DFT results

- Sc5Mg2Rh2Pd [P4/mbm]: r²SCAN mean Bader charge (Sc) 1.37 e, mean Bader charge (Mg) 0.63 e, mean Bader charge (Rh) -2.94 e, mean Bader charge (Pd) -2.24 e
- SrPtZn6 [P4/mmm]: r²SCAN mean Bader charge (Sr) 1.37 e, mean Bader charge (Pt) -1.15 e, mean Bader charge (Zn) -0.04 e
- Sm2Tc2O7 [Fd-3m]: r²SCAN mean Bader charge (Sm) 2.22 e, mean Bader charge (Tc) 2.14 e, mean Bader charge (O) -1.25 e
- Ti2TeSe3 [Pm]: r2SCAN+rVV10 mean Bader charge (Ti) 1.64 e, mean Bader charge (Te) -0.61 e, mean Bader charge (Se) -0.89 e
- CsLa(CO3)2 [C2/c]: r²SCAN mean Bader charge (Cs) 0.90 e, mean Bader charge (La) 2.32 e, mean Bader charge (C) 2.35 e, mean Bader charge (O) -1.32 e
- CuNiMnTe3 [P21/m]: r2SCAN+rVV10 mean Bader charge (Cu) 0.06 e, mean Bader charge (Ni) 0.09 e, mean Bader charge (Mn) 0.88 e, mean Bader charge (Te) -0.34 e
- K2Pd(IO3)6 [R-3]: r²SCAN mean Bader charge (K) 0.90 e, mean Bader charge (Pd) 1.58 e, mean Bader charge (I) 2.68 e, mean Bader charge (O) -1.08 e
- BaLaAgS3 [C2/m]: r2SCAN+rVV10 mean Bader charge (Ag) 0.36 e, mean Bader charge (Ba) 1.48 e, mean Bader charge (La) 1.90 e, mean Bader charge (S) -1.25 e